Computed values

HSE06 hybrid DFT gives the (001) surface plane of InYN$_2$ [I4$_1$/amd, tetragonal] (7.0 Å thick) (remark: doubtful: the step to a band edge, which was taken from another method's bands, may not hold here) a computed band gap of 0.54 eV.

DFT (PBE) gives FeCu4Al5 [P4/mmm] a density of states within about 0.4 eV of the Fermi level of 0.315 states/eV per atom.

r²SCAN+D3(BJ) gives a substitutional I dopant in trigonal tellurium [P3$_1$21, trigonal] (1 out of 27) (remark: doubtful: it includes the strain energy of another functional's geometry) a substitution energy of 0.20 eV.

DFT (PBEsol) gives ordered In$_{0.75}$Ga$_{0.25}$N [Pm$\bar{3}$m, cubic] (remark: doubtful: the cell and its end members may not have kept one structure) an energy of mixing from GaN and InN in the Fm-3m structure of 77.34 meV/atom.

PET-OMat-S+D3(BJ) (machine-learned potential) predicts that ordered Hf$_{0.25}$Ti$_{0.75}$O$_2$ [I$\bar{4}$2m, tetragonal] has a volume of 10.2 Å³/atom.

MACE-MPA-0 (machine-learned potential) gives Y$_3$LiS$_3$Te$_2$ [P$\bar{6}$2m, hexagonal] a highest zone-centre vibration of the computed cell of 454.1 cm⁻¹.

DFT-LDA predicts that the (010) surface of ScAl3N4 [Cm] (4.8 Å film) has an ionization energy of 5.04 eV.

optB88-vdW predicts that a neutral interstitial Li atom in orthorhombic palladium diselenide [Pbca, orthorhombic] (24-atom supercell, Se-rich conditions) (remark: doubtful: it includes the strain energy of another functional's geometry) has a defect formation energy of -0.27 eV.

r2SCAN meta-GGA predicts that NiPdAs [P31m, trigonal] has a density of states within about 0.4 eV of the Fermi level of 0.560 states/eV per atom.

DFT (PBE) gives Sc$_6$B$_2$TlSn [Fm$\bar{3}$m, cubic] (remark: doubtful: it includes the strain energy of another functional's geometry) an energy of mixing from Sc3BSn and Sc3BTl in the Pm-3m structure of -5.204 meV/atom.

DFT-LDA predicts that the (110) surface plane of L10 NiCo [P4/mmm, tetragonal] (8.6 Å thick) has a work function of 4.90 eV.

PBE+D3(BJ) predicts that Bi substituting for Se (site 3 of 4) in ordered Hf$_{0.75}$Zr$_{0.25}$Se$_2$ [P2/m, monoclinic] (1 out of 16) (remark: doubtful) has a net spin moment of the cell of 0.474 μB and a largest spin moment on one atom of 0.102 μB.